compound & space group & system & functional & remark & result \\
\hline
aqueous-phase reaction Si(OSiH$_{3}$)$_{3}$-OH + H2O (+ NH$_{4}$⁺) breaking the Si-O bond (cluster model of SiO$_{2}$) & - & associative attack at 1 molar etchant, with 3 more water molecules included explicitly & ωB97M-V/SMD//B3LYP-D4 & this method missed its lab check; the change with temperature is unreliable & Gibbs free energy barrier at 80 °C (largest rise from the reactants or any preceding minimum) 105.3 kJ mol⁻¹; base-10 logarithm of the per-bond Eyring rate in s⁻¹ at 80 °C and an etchant concentration of 1 mol L⁻¹ -2.7 \\
clean Mo(110) & - & band of the symmetric C-H stretch of CH2 bonded to C and Ru (mixed with the antisymmetric C-H stretch of CH3 bonded to C; 2 modes per cell) at the reacting site after the step Ru(dmbd)(CO)3 → Ru(dmbd)(CO)2* + CO* (dmbd = 2,3-dimethylbutadiene), computational cell 1.1 nm² in area & r²SCAN+rVV10 & the product may have lower forms & ⟨d⟩ of the stretching bonds 1.085 Å; interatomic force constant along the bond axis, from the Cartesian Hessian 32.2 eV/Å² \\
reaction Al(N(CH3)2)(Me-amd)* → Al(N(CH3)2)* + Me-amd* on Al-terminated NiAl(100) & - & Me-amd: N,N'-dimethylacetamidinate & harmonic transition-state theory on optB88-vdW//rev-vdW-DF2 & the same calculation in rev-vdW-DF2 missed its lab check on barriers & log10(k$_{f}$/s⁻¹) at 200 °C 9.2; log10(k$_{f}$/s⁻¹) at 300 °C 10.3; log10(k$_{f}$/s⁻¹) at 400 °C 11.0; log10 of the reverse rate constant in s⁻¹ at 300 °C, per site at unit coverages 6.9 \\
orthorhombic Pmc2₁ MgZnO$_{2}$ with Mo at 2.6×10²¹ cm⁻³ on 12.5% of Zn sites & - & ordered alloy, charge-neutral dopants repeated periodically, cell at the pristine-host r2SCAN lattice, dopant site symmetry m (Cs), spin-orbit omitted & TASK on r²SCAN geometries & not checked against measurements; the host is distorted throughout the cell; another form is close in energy, and other methods may prefer it; the valence band edge is ill-defined & mean energy of the minority-spin Mo d level in the conduction band above the valence band edge 5.68 eV; minimum energy of the minority-spin Mo d band within the conduction band, measured from the valence-band edge 4.73 eV; highest energy of the minority-spin Mo d-like states in the conduction band above the top of the valence band 8.46 eV; occupancy of the minority-spin Mo d resonance in the conduction band 0.0 %; fraction of the minority-spin Mo d conduction-band state localized on Mo 64 % \\
aq. reaction producing HCl + GeH$_{3}$(OH) from HOCl + GeH$_{4}$ & - & 1 molar in pure water, molecules treated as undissociated, explicit solvent omitted & ωB97M-V/C-PCM//B3LYP-D4 & checked against only a few measurements & ΔG$_{rxn}$ at 25 °C -266.2 kJ mol⁻¹ \\
antipolar orthorhombic (Pbca) ZrO$_{2}$ with Al on 6.25% of the cation sites and compensating vacancies on 1.56% of the O sites, the dopants filling adjacent cation planes in turn normal to the polar phase's c axis & - & unstrained Zr$_{30}$Al$_{2}$O$_{63}$ supercell & LDA & not checked against measurements & total energy difference with respect to the polar Pca2_1 polymorph -1.6 meV per formula unit \\
a shorted capacitor of polar (Pca21) Hf0.5Zr0.5O2 (001) between N-ended TiN(111) electrodes & - & 8 cation planes thick, ordered alloy, rock-salt TiN strained to fit the film, abrupt single-domain model, polarization counted from cubic fluorite, with 1/2 O added for each outermost cation at its top interface, polarized toward the top interface & r²SCAN+rVV10 & not checked against measurements & mean bulk cation–anion polar displacement along the out-of-plane direction 0.29 Å \\
initially bare Ir(100), after adsorbing 3.4 I per nm² & - & 1.18 nm² cell & r²SCAN+rVV10 & - & q_I from Bader charge analysis, averaged over added I with 4 Ir in the first coordination shell 0.04 e; mean I-Ir bond distance for added I coordinated to 4 Ir 2.730 Å \\
the reaction CH3O* → CH3* + O* on Al-terminated Ni2Al3(10-11) & - & - & rev-vdW-DF2 & - & length of the breaking C-O bond in the transition state 1.95 Å; rigid-slab imaginary frequency at the first-order saddle point, given as a positive number 626 cm-1; total net Bader charge of the adsorbed species in the TS geometry -1.42 e; zero-point energy correction to the forward activation energy -0.13 eV \\
amorphous multicomponent oxide with In, Ga and Zn cations in a mole ratio of 1:2:1 & - & Zn atom (bonded to 4 O; 3.04 Å from the defect) at an O vacancy with one H 2.4 Å away (charge -1; as H on metal; the missing O was bonded to 3 Ga; the metals nearest to the vacant site are Ga at 1.4 Å, Zn at 2.0 Å, Ga at 2.3 Å, Zn at 3.0 Å and Ga at 3.2 Å) & LAK on r²SCAN geometries & such values missed their lab check; a learned potential made the glass; metals trap two of the electrons, and in HSE06 such forms are almost never as stable as charge +1 & ⁶⁷Zn quadrupole coupling constant (C_Q) -20.1 MHz \\
cobalt (Co) & P6$_{3}$/mmc & (0 1 $\bar{1}$ 10) face, vicinal to (0001), no surface reconstruction & RPBE on rescaled PBEsol geometries & not checked against measurements & specific surface energy 2.06 J m⁻² \\
low-density a-InGaZnO$_{4}$ (ρ = 5.53 g/cm³) & - & H atom (neighbours Ga at 1.60 Å (which has 3 O), Zn at 1.87 Å (4 O), In at 2.44 Å (4 O); nearest O at 2.63 and 2.65 Å) at an O vacancy holding one H (charge 0; as H on metal; the missing O was bonded to 1 In, 1 Ga and 1 Zn; nearest metals Ga at 1.7 Å, Zn at 2.2 Å, In at 2.3 Å, Ga at 2.8 Å and Ga at 3.3 Å) & LAK on r²SCAN geometries & not checked against measurements; a learned potential made the glass; it may ionize in a larger cell; this form is never the stable one in HSE06 & isotropic ¹H HFCC 14 MHz; smallest-magnitude eigenvalue of the ¹H hyperfine matrix 7.2 MHz; second-strongest principal hyperfine coupling to the hydrogen-1 nucleus 7.3 MHz; principal value of A(¹H) with the largest magnitude 27.4 MHz \\